[PET-OMat-S (machine-learned potential)] intermetallic Ag2CuAl3 (Cmmm), constrained to the Ru2CuAl3 lattice: lowest zone-centre optic mode frequency (negative when imaginary) = 63.60 cm-1
[PBEsol] strontium calcium bromide SrCaBr2 (R-3m), +3% strain applied along the [1-100] axis (remark: without LO-TO splitting): highest phonon wavenumber at q = 0 (without LO–TO splitting) = 156 cm-1
[rMS-RPBEl] intermetallic HfZrZnIn (I4/mmm), at a pressure of 5 GPa: calculated electronic band gap = 0.0 eV
[PBEsol] Ti3MoRu4 (P4/mmm): lowest zone-centre optic mode frequency (negative when imaginary) = 85.52 cm-1
[r2SCAN] intermetallic NbW4Mo (C2/m) (remark: without LO-TO splitting): highest phonon wavenumber at q = 0 (without LO–TO splitting) = 272 cm-1
[r2SCAN] magnesium niobium sulfide MgNb2S6 (C2/m): me* = 1.05 mₑ
[r2SCAN] Mo2CGe (R3m): ΔEf = 0.0 eV/atom
[PET-OMAD-S (machine-learned potential)] Ti3VC2N2 (P4mm): c44 = 145.9 GPa, Poisson's ratio (Hill) = 0.231, polycrystalline longitudinal sound velocity = 9.546 km s⁻¹, polycrystalline transverse sound velocity = 5.646 km s⁻¹, θD from the mean sound velocity = 885.4 K